{"compound": "tetragonal V8Rh", "space_group": "I4/mmm, tetragonal", "system": "v_V⁰ center (next to 8 V), 27-atom simulation cell", "method": "r2SCAN+rVV10+SOC", "density of states within about 0.4 eV of the Fermi energy [states/eV per atom]": 1.111}
{"compound": "monoclinic tellurium disulfide (TeS2)", "space_group": "C2, monoclinic", "method": "r2SCAN+D3(BJ)", "remark": "doubtful: it relaxed to a cell whose proportions differ from the given one's by over 8%", "direction-averaged hole mass mh (harmonic mean) [m_0]": 0.463}
{"compound": "monoclinic Co3NiSe4S4", "space_group": "C2/m, monoclinic", "method": "LDA", "remark": "doubtful: it includes the strain energy of another functional's geometry", "formation energy per atom [eV/atom]": -0.5}
{"compound": "orthorhombic Nb12Al3Sn", "space_group": "Pmmm, orthorhombic", "system": "Al_Nb⁰ center (site 2 of 5), 32-atom host supercell, chemical potentials taken from the elemental phases", "method": "r2SCAN", "defect formation energy [eV]": -0.3}
{"compound": "SnGeSi4N8", "space_group": "I-4", "system": "neutral Sn vacancy, 56-atom cell", "method": "PBEsol", "remark": "doubtful: two programs disagree under PBEsol", "highest spin magnetic moment among all atomic sites [μB]": 0.449}
{"compound": "rhombohedral CaMgSbI", "space_group": "R-3m, rhombohedral", "system": "free-standing 2D crystal, thickness 1 layer", "method": "HSE06+D3", "E_vac − E_VBM [eV]": 5.6}
{"compound": "MgHg3Te4", "space_group": "R3m", "system": "(11-20) surface, 4.6 Å film", "method": "HSE06", "computed E_gap [eV]": 2.3}
{"compound": "tetragonal lanthanum vanadate (LaVO4)", "space_group": "P4/nbm, tetragonal", "system": "(100) slab, 5.7-Å-thick slab", "method": "LDA", "E_vac − E_VBM [eV]": 7.3}
{"compound": "Y4Ag2InGa", "space_group": "R-3m", "system": "(11-20) surface, 12.8 Å film", "method": "LDA", "WF [eV]": 3.8}
{"compound": "orthorhombic Pd14ZnAs", "space_group": "Amm2, orthorhombic", "method": "r2SCAN+SOC", "density of states within about 0.4 eV of the Fermi energy [states/eV per atom]": 1.036}
{"compound": "Sc3GaAl2P6", "space_group": "C222", "method": "PET-OMAD-S (machine-learned potential)", "volume [A^3/atom]": 20}
{"compound": "MgZrPtAg", "space_group": "F-43m", "system": "(110) surface, 9.3 Å film", "method": "HSE12s", "density of states within about 0.2 eV of the Fermi energy [states/eV per atom]": 0.528}
{"compound": "Mn4Co5Ni", "space_group": "P4/mmm", "method": "HSE12", "density of states within about 0.4 eV of the Fermi energy [states/eV per atom]": 0.420, "DOS spin polarization near EF [%]": -45.96, "highest spin magnetic moment among all atomic sites [μB]": 4.110}
{"compound": "rhombohedral Ru17PbB18", "space_group": "R3m, rhombohedral", "method": "HSE12+SOC", "density of states within about 0.4 eV of the Fermi energy [states/eV per atom]": 0.209}
{"compound": "infinite-layer CaCuO2", "system": "Cd_Cu center, 6.25% Cd doping", "method": "HSE06", "density of states within about 0.4 eV of the Fermi energy [states/eV per atom]": 0.127}
{"compound": "MnFe5Pt2Ni8", "space_group": "P1", "method": "HSE06", "density of states within about 0.4 eV of the Fermi energy [states/eV per atom]": 0.323, "DOS spin polarization near EF [%]": -35.17, "highest spin magnetic moment among all atomic sites [μB]": 3.876}
{"compound": "tetragonal TaPd2Cu", "space_group": "P4/mmm, tetragonal", "system": "(110) slab, 10.0-Å-thick slab", "method": "r2SCAN+SOC", "density of states within about 0.2 eV of the Fermi energy [states/eV per atom]": 0.598}
{"compound": "monoclinic Rb2CaZn2Se4", "space_group": "C2/m, monoclinic", "system": "(010) slab, 6.2-Å-thick slab", "method": "HISS", "computed Eg (direct) [eV]": 1.598}
{"compound": "monoclinic CaCu4In8", "space_group": "C2/m, monoclinic", "method": "r2SCAN", "density of states within about 0.4 eV of the Fermi energy [states/eV per atom]": 0.312}
{"compound": "Ga4Se3S", "space_group": "Cm", "system": "sheet, 1 layer", "method": "r2SCAN+D3(BJ)", "electron effective mass m* [m_0]": 0.28}
{"compound": "Pt3Al", "space_group": "Pm-3m", "system": "Mn substituting for Pt, 1 in 24", "method": "PBEsol", "energy of substitution [eV]": 0.0}
{"compound": "tetragonal La3Cu2BiO8", "space_group": "P4mm, tetragonal", "system": "Li_Cu center (site 1 of 2), 1 out of 4", "method": "PBEsol+DMFT", "largest lasting magnetic moment of any d shell in the paramagnetic regime [μB]": 0.022, "max. d-shell μ_inst [μB]": 0.815}
{"compound": "tetragonal MgCdZn2Te4", "space_group": "I-42m, tetragonal", "system": "Sb_Te center, 1 out of 16", "method": "r2SCAN", "cell parameter a [Å]": 6.240, "c lattice constant [Å]": 12.90, "⟨d⟩ from the doped site to its 4 NNs [Å]": 2.703, "ΔV/V (per-atom volumes) [%]": -0.166}
{"compound": "tetragonal Co5Ga4Ge", "space_group": "P4/mmm, tetragonal", "method": "r2SCAN", "remark": "doubtful", "volume [A^3/atom]": 12}
{"compound": "rhombohedral SbSeCl", "space_group": "R-3m, rhombohedral", "system": "free-standing 2D crystal, 3 monolayers", "method": "LDA", "remark": "doubtful", "electron affinity χ [eV]": 5.7}
{"compound": "orthorhombic In7AlPAs7", "space_group": "Pmm2, orthorhombic", "method": "HSE06", "computed widest band gap in the vicinity of the Fermi level [eV]": 0.742, "computed energy gap between occupied and unoccupied states [eV]": 0.742}
{"compound": "Co5Ge3", "space_group": "P63/mcm", "system": "(10-11) surface, 9.3 Å film", "method": "r2SCAN", "magnetization M [μ_B/atom]": 0.8}
{"compound": "Ba5ZnIn2", "system": "(010) film, about 7 Å thick (on the ordered crystal's own axes)", "method": "HSE06", "WF [eV]": 2.2}
{"compound": "Mg2FeGa3", "space_group": "P63/mmc", "system": "(10-10) surface, 13.5 Å film", "method": "HSE06", "computed E_gap [eV]": 0.0}
{"compound": "Cd2ZnWO6", "space_group": "P21/c", "system": "Sb substituting for Zn, 1 in 4", "method": "WC", "remark": "doubtful: it includes the strain energy of another functional's geometry", "energy of substitution [eV]": 2.5}
{"compound": "MoSi2-type Cr2Al", "system": "Sc_Al center, 1 out of 9", "method": "PBEsol+SOC", "density of states within about 0.4 eV of the Fermi energy [states/eV per atom]": 0.797}
{"compound": "Y4CuSeS2", "space_group": "P2/m", "system": "P substituting for Se, 1 in 4", "method": "r2SCAN", "cell parameter a [Å]": 6.920, "cell length b [Å]": 3.919, "c lattice constant [Å]": 6.957, "⟨d⟩ from the doped site to its 6 NNs [Å]": 2.789, "ΔV/V (per-atom volumes) [%]": -0.372}